| compound | space group | theory | Tc (isotropic Migdal–Eliashberg) [K] | lab value |
|---|---|---|---|---|
| Mg3ZrN | P3m1 | isotropic Eliashberg theory in r2SCAN | 0.0 | - |
| AuCu3-type ThSn3 | Pm-3m | isotropic Eliashberg theory in PBEsol | 1.5 | superconducting temperature 3.33 K (L1_2) |
| Th2Tc3Ga | Cmcm | isotropic Eliashberg theory in r2SCAN | 6.3 | - |
| C14 YMg2 | P63/mmc | isotropic Eliashberg theory in PBEsol | 0.6 | - |
| PdAgH2 | R-3m | isotropic Eliashberg theory in PBEsol | 0.5 | - |
| SrBiSb | P21/m | isotropic Eliashberg theory in PBEsol | 0.6 | - |
| ScZrMoTc3 | R3m | isotropic Eliashberg theory in r2SCAN | 8.2 | - |
| NaRaAu | Cmcm | isotropic Eliashberg theory in PBEsol | 0.0 | - |
| Sc3Al3Ge2Si | P-62m | isotropic Eliashberg theory in PBEsol | 0.2 | - |
| Ti4RhC3 | R-3m | isotropic Eliashberg theory in PBEsol | 0.0 | - |
| TiNbCN | P4/mmm | isotropic Eliashberg theory in PBEsol | 10.7 | - |
| La4Th | R-3m | isotropic Eliashberg theory in PBEsol | 6.6 | - |